[HSE] CsZnSb (space group P63/mmc): mean atomic volume = 37.0 Å³ per atom
[PET-OMAD-S (machine-learned potential)] Lu2ScZrP4 (space group P2/m): heat of formation = -1.46 eV per atom
[r²SCAN] Mg2GeSiN4 (space group I-4): electron band mass = 0.35 m_e
[PET-OMat-S (machine-learned potential)] NaLi2ScP2 (space group P-3m1): largest normal-mode wavenumber at the simulation cell's Brillouin-zone center = 485.4 cm^-1
[r²SCAN] Ca2Au (space group Cmce): crystallographic density Dx = 4.507 g/cc, average distance from each atom to its closest neighbor = 2.924 Å, unit cell dimension a = 4.436 Å, b = 7.049 Å, c lattice constant = 13.06 Å, average distance from the Ca site to its 3 nearest neighbors = 2.946 Å
[HSE06+D3(BJ)] NbMoSe3Te (space group P3m1), -3% (0001) biaxial strain, out-of-plane dimension fixed: DOS within ~0.2 eV of EF = 0.369 states/eV per atom, E_strained − E_unstrained = 28.23 meV/atom, half-trace of the in-plane stress tensor (compression negative) = -7.650 GPa
[r²SCAN] MgTa2O6 (space group C2/m): shear modulus (VRH average) = 53.05 GPa, E_Hill = 139.1 GPa, isotropic Poisson ratio (VRH) = 0.311, longitudinal sound speed in the polycrystalline material = 5.186 km s⁻¹, speed of sound (shear waves, polycrystal) = 2.715 km s⁻¹
[HSE] RbBaBi (space group P63/mmc), at the lattice parameters of RbBaSb: average distance from each atom to its closest neighbor = 3.607 Å, average distance from the Bi site to its 11 nearest neighbors = 3.828 Å
[PET-MAD-S 1.6 (machine-learned potential)] In5GaAsPSb4 (space group Cm): lowest zone-centre optic mode frequency (negative when imaginary) = 37.04 cm^-1
[r²SCAN] Hf4N (space group Pm-3m), -0.75% uniaxial deformation along [001] (remark: without LO-TO splitting): highest optical phonon frequency at Γ = 496 cm^-1
[GGA-PBEsol] Rb2SnTeO6 (space group R3): bulk modulus B0 = 62 GPa
[HSE] TiRuNiAl (space group F-43m): DOS within ~0.2 eV of EF = 0.590 states/eV per atom, mean carrier speed at the Fermi energy = 4.191 10⁵ m/s, elastic stiffness constant C11 = 173.1 GPa, elastic stiffness constant C12 = 223.0 GPa, elastic stiffness constant C44 = 119.0 GPa
[PET-MAD-S 1.6+D3(BJ) (machine-learned potential)] SNF (space group P-421c), P = 4 GPa (remark: without LO-TO splitting): highest optical phonon frequency at Γ = 1170 cm^-1
[optB88-vdW] delta-Al3Ni2 (space group P-3m1): mean atomic volume = 13.8 Å³ per atom
[PET-OMAD-S (machine-learned potential)] NaLi3Be2S4 (space group Cm), at 4 GPa: lowest zone-centre optic mode frequency (negative when imaginary) = 137.9 cm^-1
[r²SCAN] Ru2PtNi (space group Cmmm), +0.8% (100) biaxial strain: unit cell dimension a = 5.213 Å, b = 7.713 Å, c lattice constant = 2.676 Å, crystallographic density Dx = 14.07 g/cc, average distance from each atom to its closest neighbor = 2.607 Å, minimum distance from Pt to its nearest neighbors = 2.607 Å
[HSE] YWN3 (space group Ama2): computed bandgap = 2.49 eV
[GGA-PBEsol] In3AlP4 (space group I-42m), -1.6% biaxial strain in the (100) plane (remark: doubtful): static dielectric constant ε0 = 12.8
[PET-MAD-S 1.6 (machine-learned potential)] RhPt5 (space group C2/m) (remark: without LO-TO splitting): highest optical phonon frequency at Γ = 196 cm^-1
[LDA] CsPbBiBr6 (space group P312) (remark: doubtful: it relaxed to a cell whose proportions differ from the given one's by over 8%): heat of formation = -1.32 eV per atom
[GGA-PBEsol] K4Li4SeS3 (space group I4mm): static dielectric constant ε0 = 8.3
[HISS] CrGe (space group P213), +0.5% biaxial strain in the (001) plane (remark: doubtful): E_strained − E_unstrained = 0.193 meV/atom, half-trace of the in-plane stress tensor (compression negative) = 0.254 GPa
[PBEsol+DMFT] NbPt2Ni (space group C2/m): largest long-lived d-shell local moment in the paramagnetic state = 0.291 μB, largest unscreened (instantaneous) d-shell local moment = 1.741 μB, ratio of the quasiparticle effective mass to the band mass = 1.244
[GGA-PBEsol] Hf3CB2 (space group I4/mmm): bulk modulus B0 = 199 GPa